r2SCAN+rVV10 predicts that CsNaReS$_{4}$ [P2$_{1}$/m] has a Re local moment of 0.45 μB.
r2SCAN predicts that Pa(BH$_{4}$)$_{3}$ [Fm$\bar{3}$c] has a Pa local moment of 1.41 μB.
r2SCAN predicts that Li$_{2}$NpPuF$_{8}$ [I$\bar{4}$] has a Np local moment of -3.49 μB and a Pu local moment of 4.44 μB.
r2SCAN+U+rVV10 predicts that CsHg$_{2}$MnI$_{8}$ [P$\bar{1}$] has a Mn local moment of 4.44 μB.
r2SCAN+U predicts that CaCo(SeO$_{4}$)$_{2}$ [R$\bar{3}$] has a Co local moment of 2.65 μB.
r2SCAN+rVV10 predicts that orthorhombic Pb₂S₄U [Pbam] has a U local moment of 1.91 μB.
r2SCAN predicts that Sc$_{4}$NiRu$_{2}$Sn [R$\bar{3}$m] has a Ni local moment of 0.54 μB, a Ru local moment of 0.27 μB and a Sn local moment of 0.04 μB.
r2SCAN+U predicts that NaTl$_{2}$TiF$_{6}$ [I4/mmm] has a Ti local moment of 0.71 μB.
r2SCAN+U predicts that monoclinic NiO₆ReSr [C2] has a Ni local moment of 0.97 μB.
r2SCAN gives TaFe2Pt8 [C2/m] a Ta local moment of -0.08 μB and a Fe local moment of 3.44 μB.
r2SCAN gives B2 TaRu [Pm-3m] a Ta local moment of 0.05 μB and a Ru local moment of 0.51 μB.
r2SCAN predicts that rhombohedral AmLa₃O₁₄Zr₄ [R-3m] has an Am local moment of 5.38 μB.
r2SCAN+U gives Ac$_{2}$NbVO$_{6}$ [R$\bar{3}$] a Nb local moment of -0.35 μB and a V local moment of 2.09 μB.
r2SCAN gives Ni2In-type EuH$_{2}$ a Eu local moment of 6.58 μB.
r2SCAN predicts that A15 V3Si [Pm-3n] has a V local moment of 0.18 μB.
r2SCAN predicts that CoPd2Pt [P4mm] has a Co local moment of 2.27 μB and a Pt local moment of 0.36 μB.